WMo3Te8 [P-6m2], -1.2% biaxial strain in the (0001) plane
functional: rev-vdW-DF2
length of lattice vector a: 3.492 Å
c-axis lattice parameter: 28.32 Å
density: 8.286 g cm⁻³
mean NN distance: 2.725 Å
minimum first-shell distance around W: 2.730 Å
distance from W to its farthest first-shell neighbor: 2.730 Å

ScMoGa2 [Pmm2]
functional: DFT-PBEsol
length of lattice vector a: 2.858 Å
unit-cell edge length b: 4.492 Å
c-axis lattice parameter: 5.218 Å
density: 6.949 g cm⁻³
mean NN distance: 2.768 Å
minimum first-shell distance around Ga: 2.720 Å